Calculated properties

DFT-HSE06 run on Li4TeO5 (P-1, No. 2) finished: calculated band gap E_g = 5.0 eV
vdW-DF3-opt2 run on MgMoS4 (P-42m, No. 111) finished: atomic volume = 25 Å^3/atom
DFT-r2SCAN run on Mg2ZnN2 (I4/mmm, No. 139) finished: formation energy per atom = -0.6 eV/atom
r2SCAN+rVV10 run on Ca3TeO6 (R-3) finished: atomic volume = 14 Å^3/atom
DFT-HSE06 run on 1T-GeS2 (P-3m1, No. 164) finished: calculated band gap E_g = 1.4 eV; vs observed: GeS2 (amorphous): optical gap 3.07 eV (298 K, Tauc gap)
a learned potential, on a structure that the potential relaxed and DFT didn't run on Ta4Si3O16 (I-43m, No. 217) finished: MLIP-relaxed volume (no DFT relaxation) = 11.33 Å^3/atom, MLFF formation energy E_form of the MLFF-optimised structure without DFT re-optimisation = -3.058 eV/atom, ML-potential decomposition energy (negative if stable, structure relaxed by the potential and not by DFT) = 68 meV per atom
r2SCAN+rVV10 run on Nb5S8F2 (R3m, No. 160) finished: atomic volume = 20 Å^3/atom
DFT-r2SCAN run on KAg3Zn2Cl8 (Pmn2_1, No. 31) finished: formation energy per atom = -1.2 eV/atom
r2SCAN+rVV10 run on pyrochlore Lu2Ge2O7 (Fd-3m, No. 227) finished: crystal density = 8.59 g/cm³, decomposition energy ΔE_d (compound minus competing phases) = -65 meV per atom, cohesion energy = 6.30 eV/atom
DFT-r2SCAN run on Ti4Cd3ZnB7 (P-3m1, No. 164) finished: average surface energy γ_avg of the Wulff particle = 0.64 J m-2, percentage area of the main crystallographic form in the equilibrium habit = 82 %, flatness of the Wulff polyhedron = 9.05, elongation of the Wulff shape = 1, sphericity Ψ of the equilibrium particle shape = 0.47
DFT-r2SCAN run on TlBa2InO5 (Ima2, No. 46) finished: crystal density = 7.19 g/cm³, decomposition energy ΔE_d (compound minus competing phases) = -20 meV per atom, cohesion energy = 4.59 eV/atom
DFT-r2SCAN run on Sc2B3C(010) surface (Pmma, No. 51) finished: electron work function = 3.3 eV
r2SCAN+rVV10 with the RPA's correction run on Ca2TeSe (R-3m, No. 166), neutral vacancy on the Se sublattice finished: RPA-corrected selenium vacancy formation energy = 5.21 eV
DFT-r2SCAN run on ReRh (Pnma, No. 62) finished: current spin polarization (I_maj − I_min)/(I_maj + I_min) = 0.00 %, minimum directional plasma frequency = 3.83 eV, maximum plasma frequency over all directions = 4.56 eV, resistivity × mean free path (ρλ) = 12.6 10⁻¹⁶ Ω m², minimum ρλ over the transport axes = 10.0 10⁻¹⁶ Ω m², resistivity–mean free path product along the least favorable axis = 14.9 10⁻¹⁶ Ω m²
DFT-r2SCAN run on Sc6Hf4C8Bi (P2/m, No. 10), He interstitial finished: binding energy E_b of one inserted He atom = -0.35 eV, excess volume of the cell with one added He atom over the pristine cell = 2.4 Å³, total magnetic moment of the cell with one extra He atom relative to the pristine cell = 0.00 μ_B
r2SCAN+U run on V2O5 (Pnnm, No. 58), element: O finished: surface oxygen vacancy formation energy = 1.93 eV
DFT-r2SCAN run on Mn8Pt7Si (I4/mmm, No. 139) finished: magnetization M = 0.0 μB/atom
r2SCAN+rVV10 run on KBe6I13(11-20) surface (R-3, No. 148) finished: ionization energy = 5.3 eV
DFT-HSE06 run on Cu3Ta4O12 (Immm, No. 71) finished: maximum on-site magnetic moment = 0.75 μ_B, magnetic polarization J = 0.05 T
DFT-HSE06 run on MgGa2SnN4 (I-42m, No. 121) finished: atomic volume = 13 Å^3/atom
r2SCANh run on Bi4Ge5RuO18 (P1, No. 1) finished: calculated band gap E_g = 2.4 eV
DFT-r2SCAN run on KAl7Si2F30 (R-3, No. 148) finished: magnetization M = 0.0 μB/atom
a learned potential, on slabs that it relaxed and DFT didn't run on TlV3O8 (P21/m) finished: average surface energy of the equilibrium crystal shape from slabs relaxed with a machine-learned potential rather than DFT = 0.43 J m-2, surface area share of the dominant form in the equilibrium morphology (slabs relaxed by ML potential, not DFT) = 30 %, flatness of the Wulff construction from slabs optimized with a machine-learned interatomic potential and not with DFT = 1.73, elongation of the equilibrium crystal shape from slabs relaxed with a machine-learned potential rather than DFT = 1.06, Wulff shape sphericity (MLIP-relaxed slabs, no DFT relaxation) = 0.88
r2SCAN+rVV10 run on RbKPbSnBr2Cl4(001) surface (P-1, No. 2) finished: surface energy = 0.2 J m-2
r2SCAN+rVV10 run on CaAgMg2GaTe5 (C2221) finished: modulus of rigidity = 8 GPa, Young modulus = 23 GPa
DFT-HSE06 run on NaAsTe (R-3) finished: calculated band gap E_g = 1.6 eV
r2SCAN+rVV10 run on SnNbS3 (P-1) finished: formation energy per atom = -0.9 eV/atom
r2SCAN+rVV10 run on KY2Bi20Cu12O24Se10 (P4mm, No. 99) finished: formation energy per atom = -1.1 eV/atom
DFT-r2SCAN run on Mg3Co2 (P4132), (110) surface finished: surface energy = 1.1 J m-2
DFT-HSE06 run on RbY3Hf2O9 (P2_1/m, No. 11) finished: calculated smallest valence-to-conduction band separation at the same k-point = 5.29 eV
DFT-r2SCAN run on Mg2Zr3N5 (P6_3/mmc, No. 194) finished: crystal density = 5.63 g/cm³, decomposition energy ΔE_d (compound minus competing phases) = 16 meV per atom, cohesion energy = 6.12 eV/atom, D(E_F) = 0.05 per eV per atom
G0W0 from r2SCAN run on GaAsO4 (P21/c) finished: calculated G₀W₀ quasiparticle band gap = 3.81 eV